Calculations on GdAuIn [P-62m] with r²SCAN yield a resistivity–mean free path product along the worst axis of 61.6 ×10⁻¹⁶ Ω m².